First-principles data

Ni2AgIn2, (11-20) film, about 9 Å thick, with Au for the outermost Ag | r²SCAN (remark: doubtful) | DOS within ~0.2 eV of E$_{F}$ 0.574 states/eV per atom
Al2B4N5P in R3, sheet, 1 layer | rev-vdW-DF2 | cleavage energy E$_{cl}$ 0.46 J/m2
TaPtSe$_{3}$Te in Cm, #8, two-dimensional (2D) nanosheet, number of layers: 3 | r2SCAN+D3(BJ) | average distance from each atom to its closest neighbor 2.543 Å | vertical distance between the top and bottom atoms 16.14 Å | average spacing between adjacent layers 6.317 Å
LiSc$_{2}$NbN$_{4}$ in Fmm2, #42, Bi-for-Sc substitution, substituted fraction x = 1/8 | B3PW91 | calculated maximum bandgap in the neighbourhood of the Fermi energy 2.217 eV | calculated energy of the lowest unoccupied state relative to the highest occupied state 2.217 eV